DFT-PBEsol gives a neutral Au interstitial in BaAuIn3 (I4mm) (25-atom cell, from the pure elements) a formation energy E_f of 0.6 eV. r2SCAN+rVV10 gives a La_{i}^{0} center in La2H2Cl3I (P3m1) (32-atom cell, from the pure elements) (remark: doubtful: it includes the strain energy of another functional's geometry) a formation energy E_f of 1.3 eV. rev-vdW-DF2 gives a Si_{Pt}^{0} center in Ni2PtSi3 (R3m) (24-atom cell, from the pure elements) (remark: doubtful: it includes the strain energy of another functional's geometry) a formation energy E_f of 0.4 eV. DFT-PBEsol predicts that an O_{i}^{0} center in Au2ScY2 (P4/mbm) (30-atom cell, from the pure elements) has a formation energy E_f of -6.0 eV.